Calculated properties

| formula | symmetry | method | result |
|---|---|---|---|
| K4Pr3NpS8 | R-3m | r2SCAN+rVV10 | in-plane (ab) electron effective mass 0.53 m_e; electron effective mass along c 0.80 m_e |
| CuZnAuO4 | Imma | r²SCAN | C11 252 GPa; C12 102 GPa; C13 50.2 GPa; C22 275 GPa; C23 66.1 GPa; C33 56.8 GPa |
| NbFeRuIr | Pmmm | r²SCAN | electronic density of states at the Fermi level N(EF) 0.58 per eV per atom |
| Y2Au3In | Fmmm | r²SCAN | In 5p electron count per atom (filled states) 2.6; barycentre of the filled part of the In 5p band referenced to the Fermi energy -2.60 eV |
| C12H13N3O4 | Cc | r2SCAN+rVV10 | shortest C–C distance 1.36 Å |
| TlMnBr3 | Pnma | r2SCAN+U+rVV10 shifted to the HSE06 gap | n(0) 2.12; high-frequency relative permittivity 4.51; index of refraction n for 589 nm light 2.20; long-wavelength Δn 0.010; double refraction for 589 nm light 0.011; Abbe value 20 |
| LiBF4·H2O | Pnna | r²SCAN | electron effective mass along c 0.64 m_e; electron effective mass along a 0.65 m_e; effective electron mass in the b direction 0.70 m_e |
| Pd5Pt6Al | Immm | r²SCAN | DOS at the Fermi level (SOC included) 1.18 per eV per atom |
| BaCu4S3 | Pnma | r²SCAN | density ρ 5.54 g/cc |
| Pr3NbO7 | Cmcm | r²SCAN | m*_DOS (electrons) 7.6 m_e; CB effective density of states at 300 K 5.2e+20 cm⁻³; gap to the next-higher conduction band 0.16 eV; hole mass 1.9 m_e; hole density-of-states effective mass 2.5 m_e; NV (300 K) 9.7e+19 cm⁻³ |
| Sc4CoPd3 | P4/mmm | r²SCAN | mean Sc Bader volume 10.9 Å3; mean Co Bader volume 21.6 Å3; mean Pd Bader volume 24.5 Å3 |
| CaY2Zn9 | R-3m | r²SCAN | C11 123 GPa; C12 46.9 GPa; C13 46.1 GPa; C33 146 GPa; C44 42.2 GPa; C14 -1.1 GPa |